First-principles data

When the (0 1 0) C2CsK surface (Pnma, no. 62) (5.9 Å thick layer) is calculated with HISS, the IP is 4.09 eV.